Simulation summary

- tetragonal PbSrSn2O6 in #121: PBE lowest zone-centre optic mode frequency (negative when imaginary) -99.66 cm-1
- cubic SrZrO3 in #221, P = 5 GPa: PBE (remark: without LO-TO splitting) top zone-centre optical mode 578 cm-1
- monoclinic CdSn5S6 in #6: r2SCAN electron effective mass m* 0.37 mₑ
- tetragonal ordered NaLiSe0.5Te0.5 in #99: PET-OMat-S (machine-learned potential) bulk modulus 26 GPa
- cubic MnTe2 in #205, same cell size and shape as RuTe2: PET-OMat-S (machine-learned potential) bulk modulus 45 GPa [observed: unstrained MnTe2 (pyrite, Pa-3): bulk modulus 32.4 GPa]
- rhombohedral BaMgTi2O6 in #160: r2SCAN heat of formation -3.14 eV per atom
- monoclinic ordered WSe1.75Te0.25 in #8: LDA (remark: doubtful) electron effective mass m* 0.44 mₑ
- trigonal ordered Hg0.375Zn0.625S in #156: MACE-MPA-0 (machine-learned potential) (remark: without LO-TO splitting) top zone-centre optical mode 312 cm-1
- monoclinic NbSb2 in #12, (010) plane strained biaxially by -1.2%: PBE energy difference ΔE with respect to the unstrained lattice 4.562 meV per atom, average in-plane stress (σxx + σyy)/2 (tensile > 0) -2.597 GPa
- Ti3Cu2Ru in Pmmn: MACE-MPA-0 (machine-learned potential) cell volume per atom 14.6 Å3/atom
- monoclinic AlB2N3 in #12: LDA theoretical direct gap Eg,dir 2.768 eV
- 2H-SiC in #186, from an initial WZ structure: LDA energy per atom referenced to the P3m1 structure -801.7 meV per atom
- monoclinic AuCr2MnO4 in #12: PBE magnetic moment per atom 1.25 μ_B/atom
- Cs3La3Si2I4 in Cc: PBE cell volume per atom 46.1 Å3/atom
- WMoS2Se2 in P-6m2, -3% biaxial strain in the (0001) plane: PET-OMAD-S+D3(BJ) (machine-learned potential) (remark: without LO-TO splitting) top zone-centre optical mode 473 cm-1
- NbMoSe4 in Cm, +1.5% uniaxial strain along [100]: GFN1-xTB (tight binding) theoretical bandgap energy 0.00 eV